Simulation summary

Formula; Case; Functional; Electronic DOS in a window of about ±0.2 eV centered on the Fermi energy [states/eV per atom]; Mean magnitude of the group velocity on the Fermi surface [10⁵ m/s]; Strain energy [meV per atom]; Average of the two in-plane principal stresses (tension taken as positive) [GPa]
L21 ZrPd2Al; ε_biax = +2% in the (001) plane; r2SCAN meta-GGA; 0.645; 4.088; 4.359; 2.423